crystal & space group & case & method & remark & result \\
\hline
Cr/Pd(111) (single adatom, B step, triangular microfacet) & - & - & transition-state theory on PBEsol & the same calculation in r2SCAN+rVV10 missed its lab check on barriers; the adatom is metastable, as it's lower once it enters or rearranges the surface & hop frequency per pathway along the bottom of the step at 25 °C 2.2e+06 s⁻¹; hop frequency per pathway along the bottom of the step at 100 °C 3.6e+07 s⁻¹; hop frequency per pathway along the bottom of the step at 250 °C 8.9e+08 s⁻¹; hop frequency per pathway along the bottom of the step at 400 °C 5.3e+09 s⁻¹ \\
orthorhombic MoN & Pnma & Rh in solid solution, chemical potentials bounded by the elemental phases or spontaneous vacancy formation, competing compounds not considered & PBEsol on r2SCAN geometries & the same calculation in r2SCAN missed its lab check; the perfect host can distort, which makes this less sure; this route is in doubt & equilibrium activation energy Q for diffusion via Mo vacancies in the Mo-rich limit, measured from its lowest-energy site 3.80 eV; activation energy for Mo-vacancy-mediated diffusion at equilibrium under N-rich conditions, referenced to the most stable site 2.72 eV \\
amorphous Ga-Zn mixed oxide with a molar Ga-to-Zn ratio of 2:1 & - & Zn atom (with a share of the trapped electrons; neighbours O at 1.96, 2.00 and 2.05 Å; nearest metal Ga at 2.49 Å; 1.58 Å from the defect) at an O vacancy (charge 0; the missing O was bonded to 2 Ga and 1 Zn; nearest metals Ga at 1.5 Å, Ga at 1.6 Å, Zn at 1.6 Å, Zn at 3.7 Å and Ga at 3.8 Å) & r2SCAN & a learned potential made the glass & gain ΔN$_{s}$ in sphere-integrated s-state occupation, referenced to the same atom in the defect-free system 0.05 \\
heterobilayer with SnSe$_{2}$ on top of polar CuBiP$_{2}$Se$_{6}$ & - & cells: √3×√3 on 1×1, rotation: 30°, strained to fit: polar layer, its dipole: toward SnSe$_{2}$, its contact side: with Cu & r2SCAN+rVV10 & not checked against measurements & valence band maximum relative to the vacuum above (at 0.50 of the way from Γ to M in the supercell's folded zone) -5.869 eV; layer 1 contribution to the VBM (layers counted from the bottom) 98 %; layer 2 contribution to the VBM (layers counted from the bottom) 2 %; conduction band edge at M in the supercell's folded zone, relative to the vacuum above -5.211 eV; wavefunction weight on layer 1 from the bottom at the conduction band edge E$_{c}$ 6 %; wavefunction weight on layer 2 from the bottom at the conduction band edge E$_{c}$ 94 % \\
Si3Ge (P-4m2) with Bi on 1.04% of the Si sites (3.8×10²⁰ cm⁻³) & - & ordered alloy, periodic array of neutral dopants, site beside 2 Si and 2 Ge, at the undoped r2SCAN lattice, site symmetry mm2, no spin-orbit coupling & LAK on r2SCAN geometries & not checked against measurements; another form is close in energy, and other methods may prefer it & E$_{c}$(0.33 of Γ→Z) − E$_{CBM}$ in the undoped host 0.156 eV; Δ(E$_{valley}$ − E$_{CBM}$) on doping for the conduction valley at fraction 0.33 from Γ toward Z -0.019 eV \\
additional barium atom in the amorphous Si$_{2}$N$_{2}$O matrix & - & charge state q = 0, arithmetic mean over cells & r2SCAN & a learned potential made the glass; the guest binds to a flaw of the glass in some cells & total spin moment at the initial state (IS) of the hop 0.0 μ_B; first-neighbor distance of Ba at the starting point of the migration path 2.56 Å; lattice strain energy of the amorphous network before the migration jump 5.78 eV \\
a shorted capacitor of polar (Pca21) Hf0.5Zr0.5O2 (001) between Ta-ended TaN(111) electrodes & - & 8 cation planes thick, ordered alloy, rock-salt TaN strained to fit the film, abrupt single-domain model, polarization counted from cubic fluorite, with 1/2 H added for each outermost cation at its top interface, polarized away from the top interface, at the interface that the polarization points toward & r2SCAN+rVV10 & not checked against measurements & areal number density of film O to electrode Ta contacts 10.1 per nm²; shortest distance from a film oxygen atom to an electrode tantalum atom 2.00 Å; mean separation of film O and electrode Ta atoms in contact across the interface 2.13 Å; areal number density of film Zr to electrode Ta contacts 15.1 per nm²; shortest distance from a film zirconium atom to an electrode tantalum atom 2.89 Å; mean separation of film Zr and electrode Ta atoms in contact across the interface 3.31 Å \\
bare wurtzite ZnO(10-10) surface & - & O atom (in C2H3O2; bonded to C, and to Zn of the surface; one of 2 alike) of reacted acetic acid (split into C2H3O2 (on Zn) and H (on O)), at a coverage of 0.75/nm² & r2SCAN on r2SCAN+rVV10 geometries & other products may be lower & ground-state QTAIM charge of O -1.24 e; Bader charge on O in the core-hole state, including the charge of the hole -0.72 e; Bader electrons gained by the adsorbate upon core-hole creation (overestimates the charge transfer) 0.20; max–min spread in initial-state O 1s chemical shifts among like atoms 0.07 eV \\
gaseous Ti(GeH3)Cl3 & - & name: trichloro(germyl)titanium & binary-encounter-Bethe (BEB) theory on G0W0 levels//ωB97X-D3(BJ) & not checked against measurements & Maxwellian-averaged ionization rate coefficient at an electron temperature of 2 eV 3.8e-16 m³/s; Maxwellian-averaged ionization rate coefficient at an electron temperature of 3 eV 3.6e-15 m³/s; Maxwellian-averaged ionization rate coefficient at an electron temperature of 5 eV 2.5e-14 m³/s; Maxwellian-averaged ionization rate coefficient at an electron temperature of 10 eV 1.3e-13 m³/s \\
Pt2Al3 & P-3m1 & free-standing 1.17 nm thick (10-10) film, 10 atomic layers, both faces Al-terminated, 300 K, current along [1-210] & RPBE on rescaled r2SCAN geometries & not checked against measurements & G$_{ball}$/W 5.20 G₀/nm; ballistic conductance per unit cross-sectional area 0.341 ×10¹⁵ S/m²; bulk-normalized ballistic conductance per area 0.720; conductivity relative to bulk at the same constant relaxation time 0.720 \\
O vacancy near the interface of amorphous Al$_{2}$O$_{3}$ on monolayer WSe$_{2}$ & - & d = 5.5 Å from interface 2 into a-Al$_{2}$O$_{3}$, local coordination 3 × Al & TASK & one site in one model; shallow levels aren't counted; includes a wider rearrangement of the stack; a lower structure may be missing & equilibrium charge state at E$_{F}$ = E$_{VBM}$ of monolayer WSe$_{2}$ 2 e; thermodynamically stable charge state q at E$_{F}$ = E$_{c}$ of monolayer WSe$_{2}$ 0.00 e \\
tetragonal TiSrO$_{3}$ & I4/mcm & Mo-for-Ti substitution (Mo$_{\mathrm{Ti}}$), charge 0, spin 1, about C4h symmetry, nucleus: O with 1 Ti at 1.88 Å, 1 Mo at 2.02 Å and 4 Sr at 2.78 to 2.80 Å, 2.02 Å from the atom with the most spin, mean of 2 alike & r2SCAN on HSE06 geometries & some of the distortion may be the host's own & C$_{Q}$(¹⁷O) -1.37 MHz; net spin within the atom's Voronoi cell 0.050 electrons \\